Computed values

Formula  Symmetry  Case  Functional  Remark  Result
single Cu adatom on the Ru_0.75Zn_0.25 top layer of Ru(0001)  -  -  PBEsol  the added element's arrangement is assumed  nearest-neighbour distance to Ru at the preferred adsorption site 2.51 Å; height above the topmost atom of the clean surface at the most stable adsorption site 1.72 Å; Bader charge at the preferred adsorption site 0.04 e; unsigned Hirshfeld spin moment of the adatom in its ground-state adsorption site 0.00 μB
gas-phase dissociative electron attachment e⁻ + Si(NH2)(NMe2)2 → Si(NH2)(NMe2) + NMe2⁻  -  -  PBE0-D3(BJ)//ωB97X-D3(BJ)  not checked against measurements  thermodynamic threshold energy at 0 K 1.49 eV
gaseous GeHEt3  -  name: triethylgermane  ωB97M-V//ωB97X-D3(BJ)  -  energy change on structural relaxation of the cation after vertical ionization -0.90 eV
Y2O3(111) (bixbyite, Ia-3, fluorinated surface, 3.1 F/nm²)  -  reaction Y(CH3)* + F* + CH4(g) → Y(CH3)2* + HF(g) at a top Y atom (originally bonded to 3 O and 3 F), 1.94 nm² surface cell  RPBE//r2SCAN+rVV10  not checked against measurements; a state may be metastable  reaction energy for uptake of the ligand 3.13 eV
gaseous BCl(OtBu)⁻  -  in loosely held pieces, anion of: (tert-butoxo)chloroboron  ωB97M-V//ωB97X-D3(BJ)  -  spin multiplicity of the ground state 1
Si(OH)2-Si + HF reaction in water (Si–Si cleavage, (100)-like edge of the H-capped Si10 cage)  -  3 additional explicit water molecules, 1 M etchant, associative mechanism  PBE0-D3(BJ)/SMD//B3LYP-D4  this method missed its lab check; the change with temperature is unreliable; the vibrations don't confirm a saddle  log10 of the Eyring rate constant per bond (s⁻¹) at 80 °C and 1 M etchant 2.2
Cu2O  Pn-3m  interstitial Zn, in the growth that favours it most, with chemical potentials relative to the elements of -1.71 eV for Zn  r2SCAN with HSE06 band edges  a lower state may be missing; the guest may have taken a host atom's site; not checked against measurements  E_f(q = +2, EF = E_VBM) 2.00 eV
amorphous HfO2 surface with OH at an areal density of 6.7 nm⁻²  -  C atom (bonded to 2 N, and to Hf of the surface) of intact adsorbed 1,3-dimethylimidazol-2-ylidene, surface coverage 0.84 nm⁻²  HSE06 ΔSCF on r2SCAN+rVV10 geometries  not checked against measurements; one small patch, and a learned potential made the glass  core-level C 1s binding-energy shift (relative to C bonded to 2 N in gaseous IMe) 0.22 eV
TiSi2(131) surface step SiBr3(ad) → SiBr2(ad) + Br(ad) (Strukturbericht C54, Si/Ti-terminated, cell edges a < b < c)  -  -  RPBE//rev-vdW-DF2  a reactant or product has no intact minimum; further bonds break past the saddle  transition-state energy relative to the adsorbed reactant 0.07 eV
Au5 Sr1  P6/mmm  single-crystalline, (10-11) top surface, in-plane current with I ⟂ [-12-10], specularity parameter p = 0 at all surfaces  r2SCAN + a Boltzmann size-effect model  not checked against measurements; its bulk resistivity comes from a calculation that missed its lab check  295 K resistivity of a 5 nm-thick film 35.9 μΩ-cm; 295 K resistivity of a 10 nm-thick film 25.5 μΩ-cm; 295 K resistivity of a 20 nm-thick film 20.3 μΩ-cm
bcc Mo(100) under a graphene monolayer  -  159 Å² surface cell  r2SCAN+rVV10  the bare face reconstructs in this cell  mean interatomic distance of bonded Mo–C pairs linking added atoms and substrate 2.44 Å
CoSi2  Fm-3m  free-standing 0.61 nm thick (111) film, 6 atomic layers, both faces Si-terminated and cut 0.77 Å above the next Co layer, with 8.2 O atoms/nm² adsorbed in an ordered layer on the top face, 300 K, current along [10-1]  r2SCAN  not checked against measurements  ballistic conductance per unit width 5.96 G₀/nm; ballistic conductance per unit cross-sectional area 0.753 ×10¹⁵ S/m²; ratio of ballistic conductance per cross-sectional area to that of the bulk 0.942; σ/σ_bulk (same constant τ) 0.545; ballistic conductance relative to the clean film along the same crystal direction 0.709
zirconium silicate  I41/amd  Au dopant on a Si site  DD-RSH-CAM  -  zero-phonon transition energy for hole capture by the q = -2 defect 4.12 eV; relaxation energy E_rel (hole capture, initial charge -2) 1.09 eV; mean phonon energy of the q → q + 1 hole-capture transition with q = -2 71 meV; classical nonradiative hole-trapping barrier (defect charge -2 before capture) 2.11 eV; emission peak energy for radiative hole capture in charge state -2 3.03 eV; FWHM at room temperature of the luminescence from hole capture by a centre of charge -2 0.70 eV
clean wurtzite ZnO(10-10) surface  -  reaction ZnCl2(PMe3)2* + 2 H* (on O) → Zn vacancy holding 2 H + ZnCl2(PMe3)2(g) at a top Zn atom (originally bonded to 3 O), 1.34 nm² surface cell  rev-vdW-DF2//r2SCAN+rVV10  not checked against measurements; a state may be metastable  E_des of the etch product 3.09 eV
niobium  Im-3m  substitutional Cu  r2SCAN + defect scattering theory  -  dρ_0/dc (c → 0) 3.67 μΩ cm per at.%
clean p(2×2)-reconstructed Si(100) surface with asymmetric (buckled) dimers after uptake of 3.4 Br atoms/nm²  -  reaction HBr(g) → Br(surface) + 1/2 H2(g), 1.18 nm² surface cell  RPBE//r2SCAN+rVV10  r2SCAN+rVV10 missed its lab check on metals  mean energy change of the reaction on going from zero to this coverage -1.51 eV
β-silicon nitride  -  Y dopant on a Si site, charge +1, spin 1, about Cs symmetry, nucleus: N with 3 Si at 1.73 to 1.75 Å, 2.59 Å from the atom with the most spin  PBEsol on HSE06 geometries  -  a_iso(¹⁴N) 4.77 MHz; nitrogen-14 anisotropic hyperfine parameter (A∥ − a)/2 3.11 MHz; ¹⁴N quadrupole coupling constant e²qQ/h -1.59 MHz; Voronoi spin population of the atom 0.120 electrons
4H-silicon carbide  -  Zr dopant on a C site, 4H, C(k) site, q = +2, off-center Zr, no phonon-carrier scattering, n_def = 1×10²⁰ cm⁻³  r2SCAN + T-matrix and Boltzmann transport  this method missed its lab check on dopants that give free carriers  average phonon-defect scattering rate at 2 THz due to the mass difference only 0.69 ns⁻¹; average phonon-defect scattering rate at 3 THz due to the mass difference only 4.8 ns⁻¹; average phonon-defect scattering rate at 4 THz due to the mass difference only 26 ns⁻¹; average phonon-defect scattering rate at 6 THz due to the mass difference only 350 ns⁻¹; average phonon-defect scattering rate at 8 THz due to the mass difference only 98 ns⁻¹; average phonon-defect scattering rate at 12 THz due to the mass difference only 71 ns⁻¹
Mo deposition on an Mo(110) substrate by thermal ALD with sequential exposures to MoCl4 and then SiH4  -  doses: 10 Pa for 2 s then 100 Pa for 10 s, with 5 s purges  a mean-field microkinetic model on r2SCAN+rVV10//rev-vdW-DF2 (worse than guessing on published processes)  this model missed its lab check; some by-products' volatility is assumed; no growth of Mo, with solid Si favoured; that may be false, as this functional puts deposition too far uphill; a gap in growth may be false, as a full layer can jam in the model  net growth per cycle (GPC) of Mo at 100 °C 0.086 atoms/nm²
(101)-oriented alpha-cristobalite SiO2 with 4.9 Q3 Si-OH surface sites per nm²  -  band of the umbrella of CH3 bonded to N (4 modes per cell) at the reacting site after the step O-H* + HfCp(NMe2)3 → O-Hf(C5H5)(NMe2)2* + HNMe2, cell area 1.6 nm²  PBEsol  not checked against measurements; the product may have lower forms; rough, from few k-points  in-plane IR intensity per cell (x + y) 12 km/mol
CCC adsorbed on the Al/Ni termination of NiAl(110)  -  -  RPBE//rev-vdW-DF2  the same calculation in rev-vdW-DF2 missed its lab check  reaction energy of formation from gaseous CH4 and gaseous H2 7.10 eV
gas-phase bond fission of CH2ClBr yielding CH2Br + Cl  -  -  PBE0-D3(BJ)//ωB97X-D3(BJ)  not checked against measurements  D_0 3.34 eV
CH2CCH2 on Pt(111)  -  -  RPBE//rev-vdW-DF2  the same calculation in rev-vdW-DF2 missed its lab check  binding energy to the surface (negative if bound) -1.30 eV; reaction energy of formation from gaseous CH4 and gaseous H2 3.55 eV
previously adsorbate-free (111) face of bixbyite-structure In2O3 carrying 10.1 hydrogen adatoms per square nanometer  -  reaction H(g) → H(surface), 1.78 nm² surface cell  HSE06//r2SCAN+rVV10  not checked against measurements; a rebuilt layer, which a real surface needn't reach; electrons probably enter the slab's conduction band, so it's sensitive to the cell and method  mean energy change of the reaction on going from zero to this coverage -2.60 eV